Q: What does r2SCAN meta-GGA give for Co2RuTa (P4/mmm) (+1.2% [100] uniaxial strain)?
A: The lattice constant c is 3.690 angstrom, the volumetric mass density is 13.02 g/cm^3, the average nearest-neighbor distance is 2.607 angstrom, the d_min(Co–first shell) is 2.607 angstrom, the first-shell Co bond distance (max.) is 2.631 angstrom and the strain averaged over the two transverse directions is -0.447 %.

Q: What does r²SCAN+D3(BJ) give for C18H10Cl2N2O4 (P21/c) (under 2 GPa) (remark: doubtful: two programs disagree under rVV10)?
A: The lattice constant c is 17.32 angstrom.

Q: What does DFT (PBEsol) give for Ir3Sc2Ti2 (R-3m) (-1.5% [1-100] uniaxial strain)?
A: The lattice constant c is 22.07 angstrom, the volumetric mass density is 10.62 g/cm^3, the average nearest-neighbor distance is 2.624 angstrom, the d_min(Ir–first shell) is 2.563 angstrom, the first-shell Ir bond distance (max.) is 3.014 angstrom and the strain averaged over the two transverse directions is 0.525 %.

Q: What does r2SCAN meta-GGA give for Cr5Ir (P4/mmm) ((100) in-plane biaxial strain of -3%) (remark: doubtful)?
A: The lattice constant c is 8.782 angstrom, the volumetric mass density is 9.718 g/cm^3, the average nearest-neighbor distance is 2.539 angstrom, the d_min(Ir–first shell) is 2.612 angstrom, the first-shell Ir bond distance (max.) is 3.063 angstrom and the ε_zz (z normal to the (100) plane) is 3.414 %.